| compound | symmetry | system | theory | result | measured |
|---|---|---|---|---|---|
| ScGaSiO5 | C2/m | no spin | DFT-r2SCAN | E$_f$ -2.95 eV/atom | - |
| 2H alpha-In2Se3 | P63mc | - | r²SCANh | theoretical energy gap 1.48 eV | In2Se3 (phase not stated): band gap = 1.3 eV (indirect, bulk) |
| chalcopyrite As$_2$GeZn | - | - | r²SCAN+rVV10 | E$_f$ -0.22 eV/atom | formation enthalpy = -73.2 kJ/mol |
| FeIr | R$\bar{3}$m | - | DFT-r2SCAN | theoretical energy gap 0.00 eV | - |